Calculated properties

Q: What does DFT-r2SCAN give for Ga4AlAs5 (space group I-4) (+1% biaxial strain in the (001) plane)?
A: The harmonic average of the effective mass of holes over crystal directions is 0.151 mₑ, the ΔE vs. the undeformed cell is 1.621 meV per atom and the mean in-plane normal stress in the tension-positive convention is 1.199 GPa.

Q: What does optB88-vdW give for Hf4ZrAg5 (space group P4/mmm, #123)?
A: The calculated band gap Eg is 0.00 eV.

Q: What does DFT-PBEsol give for CoAsO4 (space group Pnc2, #30) (remark: doubtful: it includes the strain energy of another functional's geometry)?
A: The formation energy per atom is -1.11 eV/atom.

Q: What does DFT-PBEsol give for InGaBi2 (space group Amm2, #38)?
A: The mean atomic volume is 34.6 Å³/atom.

Task: estimate the RPA@r²SCAN result for gallium tantalate (GaTaO4) (space group Pnc2, #30).
Answer: ΔE relative to the P2/c configuration 27.38 meV per atom

Q: What does HISS give for A15 V3Co (-2% biaxial strain in the (110) plane)?
A: The calculated band gap Eg is 0.00 eV.

Q: What does SevenNet-l3i5 (machine-learned potential) give for TlHgNO3Cl2 (space group P63/mmc, #194) (remark: without LO-TO splitting)?
A: The top zone-centre optical mode is 1281 cm-1.

Task: estimate the DFT-HSE06 result for Li2InNiF8 (space group Cmmm, #65).
Answer: mean atomic volume 11.3 Å³/atom

Q: What does DFT (LDA) give for AgPt2CoAl4 (space group Cmmm) (remark: doubtful: it includes the strain energy of another functional's geometry)?
A: The formation energy per atom is -0.62 eV/atom.

Q: What does WC give for Cd3Zn3SSe5 (space group P3m1) (remark: doubtful: it includes the strain energy of another functional's geometry)?
A: The formation energy per atom is -0.58 eV/atom.

Task: estimate the DFT-PBEsol result for WIr8 (space group I4/mmm, #139).
Answer: single-crystal elastic constant C33 622.1 GPa, single-crystal elastic constant C44 283.5 GPa, Poisson's ratio νH in the Hill approximation 0.242, longitudinal sound speed in the polycrystalline material 5.575 km/s, transverse sound velocity vt of the polycrystalline aggregate 3.253 km/s and Debye temperature ΘD from the average sound velocity 443.7 K

Task: estimate the PET-OMat-S (machine-learned potential) result for Ni2CuAl4 (space group I4/mmm, #139) (remark: without LO-TO splitting).
Answer: top zone-centre optical mode 305 cm-1

Task: estimate the DFT-PBEsol result for In2Ga3P5 (space group Imm2, #44) (-0.8% biaxial strain in the (100) plane).
Answer: mean atomic volume 21.9 Å³/atom

Q: What does PBEsol+DMFT give for RuNi5 (space group Amm2, #38)?
A: The largest screened d-shell local moment in the paramagnetic phase is 0.357 Bohr magnetons, the maximum short-time (τ = 0) d-shell moment is 1.565 Bohr magnetons and the quasiparticle mass enhancement 1/Z is 1.924.

Task: estimate the HSE06+D3(BJ) result for W3TaS6Te2 (space group Imm2, #44).
Answer: calculated band gap Eg 0.00 eV

Task: estimate the DFT-PBEsol result for Ge3Sn2SeTe4 (space group Imm2).
Answer: mean atomic volume 27.2 Å³/atom